Simulation summary

Q: What does r2SCAN meta-GGA give for MgZnO2:Al (Pmc2₁, No. 26) with Al substituting for 3.12% of the Zn (6.6×10²⁰ cm⁻³) (atomically ordered alloy, neutral dopants on a regular lattice, r2SCAN cell of the dopant-free crystal, SOC off) (remark: not checked against measurements)?
A: The dopant scattering potential for electrons (rms matrix element times cell volume, between states 0.56 Å⁻¹ apart and 0.78 eV from the band edge) is 39 eV Å³.

Task: estimate the rev-vdW-DF2 with spin-orbit coupling result for a bilayer of MoSiGeN4 (N-Si-N-Mo-N-Ge-N from the bottom) in AbBcBbA CaAbAaC stacking (stacking listed bottom to top, anions in uppercase) (remark: not checked against measurements).
Answer: valence band maximum relative to the vacuum above (at Γ) -5.948 eV, share of the valence band maximum on layer 1 from the bottom 2 %, share of the valence band maximum on layer 2 from the bottom 98 %, conduction band minimum relative to the vacuum above (at K) -5.266 eV, share of the conduction band minimum on layer 1 from the bottom 100 % and share of the conduction band minimum on layer 2 from the bottom 0.00 %

Q: What does rev-vdW-DF2 give for Nb_5 cluster supported on a WS2 monolayer (most stable configuration found, no reaction with the surface) (remark: the same calculation in r2SCAN+rVV10 missed its lab check; the program warned about an electronic state)?
A: The binding energy per atom against free atoms (positive if bound) is 4.93 eV.

Q: What does PBEsol on HSE06 geometries give for Cl on O's site next to Ga on Zr's site in monoclinic ZrO2 (space group P21/c) (charge +1, spin 1/2, on the O site with 3 Zr at a mean 2.09 Å, about C1 symmetry, nucleus: Zr with 7 O at 2.05 to 2.30 Å, 2.05 Å from the atom with the most spin) (remark: this charge is never the stable one)?
A: The quadrupole coupling eQVzz/h of ⁹¹Zr is 44.0 MHz and the net spin on the atom (in its Voronoi cell) is -0.015 electrons.

Task: estimate the r2SCAN meta-GGA result for a Na_Ru center in Ru2Al3 (space group #139) (element-rich limits at μi = μi(pure element) or where a vacancy formation energy reaches zero, other compounds neglected) (remark: not checked against measurements).
Answer: solution energy (Ru-rich, Na from bulk Na) 3.56 eV and solution energy (Al-rich, Na from bulk Na) 1.64 eV

Q: What does r2SCAN meta-GGA give for the (Na_Zn–V_Zn) defect complex in zinc-blende ZnS (space group #216) (most favourable atomic arrangement for each defect charge) (remark: the pair may not be bound; not checked against measurements)?
A: The relaxation volume (charge -3, Fermi level at the valence band top) is 4.4 Å³, the relaxation volume (charge -3, Fermi level at the conduction band bottom) is -23.7 Å³, the slope of the formation energy with tensile biaxial strain in the (001) plane (charge -3, Fermi level at the valence band top, minimum over orientations) is -24 meV/%, the slope of the formation energy with tensile biaxial strain in the (001) plane (charge -3, Fermi level at the valence band top, maximum over orientations) is -4 meV/%, the slope of the formation energy with tensile strain under uniaxial stress along [110] (charge -3, Fermi level at the valence band top, minimum over orientations) is -17 meV/% and the slope of the formation energy with tensile strain under uniaxial stress along [110] (charge -3, Fermi level at the valence band top, maximum over orientations) is 2 meV/%.

Q: What does r2SCAN-D4/SMD//B3LYP-D4 give for Si-Si scission by OH⁻(aq) (Si model cluster: Si(SiH3)2(OH)-SiH3) (microsolvated by 2 extra waters, 1 mol/L etchant, associative route) (remark: this method missed its lab check)?
A: The Gibbs energy of the reactant complex relative to the separated reactants (25 °C) is -34.8 kJ/mol, the Gibbs energy of the first transition state relative to the separated reactants (Si-O forms and H transfer, 25 °C) is 25.2 kJ/mol, the Gibbs energy of the first intermediate relative to the separated reactants (adduct, 25 °C) is 6.4 kJ/mol, the Gibbs energy of the second transition state relative to the separated reactants (Si-Si breaks, 25 °C) is 20.8 kJ/mol, the Gibbs energy of the second intermediate relative to the separated reactants (with the bond broken and a new group on the center, 25 °C) is -6.6 kJ/mol and the Gibbs energy of the third transition state relative to the separated reactants (H transfer, 25 °C) is -13.2 kJ/mol.

Q: What does PW6B95-D3(BJ)//ωB97X-D3(BJ) give for the gas-phase In(C2H5)F2 + Zn(C2H5)2 ligand-exchange product complex before dissociation into In(C2H5)2F and Zn(C2H5)F (spin singlet) (remark: not checked against measurements)?
A: The enthalpy at 298 K relative to the separated reactants is -196.3 kJ/mol.